1. c-indium oxide, N-F pair (NO–FO), charge +1, spin 1/2, about C1 symmetry, nucleus: In with 1 N at 2.11 Å, 4 O at 2.16 to 2.19 Å and 1 F at 2.28 Å, 2.11 Å from the atom with the most spin: HSE06 indium-115 quadrupole coupling constant eQV_zz/h -250 MHz, quadrupole asymmetry parameter 0.45, Voronoi atomic spin population ρ -0.007 electrons, s contribution to the site's PAW-sphere spin magnetisation -0.009 electrons, l = 1 component of the spin population in the atom's PAW sphere -0.007 electrons, Nd↑ − Nd↓ in the atom's PAW sphere 0.002 electrons
2. IGZO [P2/m, #10], N-Al pair (NO–AlGa), Ga and Zn ordered in rows, charge +2, spin 1/2, on the O site with 2 Ga and 2 Zn at a mean 1.99 Å, about Cs symmetry, nucleus: In with 6 O at 2.13 to 2.23 Å, 3.02 Å from the atom with the most spin: DD-PBE0 on HSE06 geometries indium-115 quadrupole coupling constant eQV_zz/h 154 MHz, Voronoi atomic spin population ρ -0.001 electrons